Computed values

Formula & Space group & Method & Result \\
\hline
LiLaBi2 & P4/nmm, #129 & DFT-PBEsol & resistivity at 300 K 28.3 μΩ cm \\
aluminum arsenate (AlAsO4) & Cmmm, #65 & DFT-r2SCAN & binding energy of the lowest exciton with the ions' screening 0.0574 eV; radius of the lowest exciton with the ions' screening 10.3 Å; share by which the ions weaken the lowest exciton's binding 78 %; phonon energy under which nine tenths of the ions' screening lies 113 meV \\
Li2HgSCl2 & Cmc21, #36 & r2SCAN+rVV10 & net moment 0.00 μB per atom \\
YCu4Al8 & I4/mmm & DFT-PBEsol & mean linear thermal expansion at 300 K in the full quasi-harmonic approximation by PBEsol 16.1 10⁻⁶/K; share of the other modes' expansion at 300 K that stiffening modes cancel, by PBEsol 0.0 %; product of the bulk modulus at 0 K and the squared mean linear expansion at 300 K by PBEsol 23.9 J/(m³ K²) \\